Computed values

When GaTi4Se4S4 in F-43m is calculated with r²SCAN, the formation energy per atom is -1.36 eV/atom.